Within r2SCAN on r2SCAN+rVV10 geometries, a surface O atom (bonded to H, and to C of the adsorbate; donating an H bond to O; 1.2 Å above the adsorbate-free surface's top heavy atom) beside reacted CO2 (turned into CHO3 (with OH from the slab, on In and Zn)) on amorphous InGaZnO4 with 6.9 OH per nm² (coverage 0.86 per nm²) (remark: one small patch, and a learned potential made the glass; the surface is metastable, as it has a lower form; other products may be lower) is found to have an O Bader charge (ground state) of -1.25 e and a Bader charge of O with the core hole (hole charge included) of -0.73 e.